{"formula": "C14H12F2N4S2", "sg": "P-1", "xc": "r2SCAN+SOC", "spin splitting ΔEVB [meV]": 0.00, "k-linear spin-splitting coefficient of the valence band [eV Å]": 0.00, "spin splitting of the conduction band [meV]": 0.00, "CB spin-splitting coefficient α [eV Å]": 0.00}
{"formula": "Ca3Te2S", "sg": "P-3m1", "xc": "r2SCAN+SOC", "spin splitting ΔEVB [meV]": 0.00, "k-linear spin-splitting coefficient of the valence band [eV Å]": 0.00, "spin splitting of the conduction band [meV]": 0.00, "CB spin-splitting coefficient α [eV Å]": 0.00}